Computed values

When ScGeTaO6 (P42nm) is calculated with SevenNet-0 (machine-learned potential), the formation energy is -2.67 eV per atom.
When orthorhombic tantalum disilicide (Cmcm) is calculated with DFT-r2SCAN, the density of states within about 0.2 eV of the Fermi level is 0.368 states/eV per atom.
When Pb2CdSnS4 (R-3m) is calculated with SevenNet-l3i5 (machine-learned potential), the shear modulus (Hill average) is 20.68 GPa, the Young's modulus (Hill average) is 55.48 GPa, the elastic constant C11 is 79.78 GPa, the elastic constant C12 is 46.85 GPa, the elastic constant C13 is 46.80 GPa and the elastic constant C33 is 83.81 GPa.
We ran PET-MAD-S 1.6 (machine-learned potential) on Hf2Nb2Ge3 (C2/m) and found that its bulk modulus is 138 GPa.
When monoclinic Pb3MoO6 (C2/m) (-1% (001) biaxial strain) is calculated with DFT-PBEsol, the calculated band gap is 0.84 eV.
When rhombohedral tin disulfide (R-3m) (pressurized to 4 GPa) is calculated with HSE06+D3(BJ), the calculated smallest direct gap is 2.438 eV. Experiment gives SnS2 (CdI2 type, P-3m1) at ambient pressure a smallest direct gap of 2.88 eV (single crystal, forbidden direct transitions, optical absorption).
When cotunnite (lead chloride) is calculated with DFT-r2SCAN (remark: without LO-TO splitting), the highest zone-center phonon frequency is 223 cm⁻¹.
We ran PET-MAD-S 1.6 (machine-learned potential) on hexagonal Nb4GaC3 (P63/mmc) and found that its volume is 13.0 Å³ per atom.
When tetragonal SrLaRu2Ge2 (P4mm) (shear strain of +6.75% between the [100] and [001] directions) is calculated with DFT-r2SCAN, the mean distance to the nearest neighbour is 2.681 Å, the shortest distance from Ru to its first shell of neighbours is 2.484 Å and the longest distance from Ru to its first shell of neighbours is 2.521 Å.
We ran DFT-PBEsol on FePd8Cu2 (C2/m) and found that its lowest optical phonon at the zone centre (negative if imaginary) is 90.44 cm⁻¹.
When trigonal Ba3Au2Zn2P4 (P-3m1) (-1% (0001) biaxial strain) is calculated with DFT-HSE06, the density of states within about 0.4 eV of the Fermi level is 0.104 states/eV per atom.
We ran DFT-HSE06 on rhombohedral SnZnHf2O6 (R3) and found that its onset of strong absorption (10 per μm) is 4.426 eV, its reflectance at 589 nm is 11.18 %, its refractive index at 589 nm is 2.005, its extinction coefficient at 589 nm is 0.000, its refractive index at 193 nm is 2.182 and its extinction coefficient at 193 nm is 0.667.
When trigonal FrKCuAuTe2 (P3m1) is calculated with PET-MAD-S 1.6 (machine-learned potential), the lowest optical phonon at the zone centre (negative if imaginary) is 32.15 cm⁻¹.
We ran DFT-HSE06 on hexagonal YPd2Zn3 (P6/mmm) and found that its calculated band gap is 0.00 eV.
We ran DFT-PBEsol on Pb3ZrSn2O9 (Cm) (remark: doubtful) and found that its hole mass (harmonic mean over directions) is 0.984 m_e.
We ran DFT-PBEsol on tetragonal Cu2Al (I4/mmm) (in the unit cell of Ni2Al) and found that its density of states within about 0.2 eV of the Fermi level is 0.232 states/eV per atom, its mean Fermi velocity is 11.07 10⁵ m/s, its elastic constant C11 is 256.4 GPa, its elastic constant C12 is 193.5 GPa, its elastic constant C13 is 209.4 GPa and its elastic constant C33 is 191.8 GPa.